Computed values

W3MoN4 (space group P-6m2) | LAK | average volume per atom 10.5 Å³ per atom
FeGa2Te4 (space group P-42m), -2.4% uniaxial strain along [001] | HISS (remark: not the ground state) | average volume per atom 30.5 Å³ per atom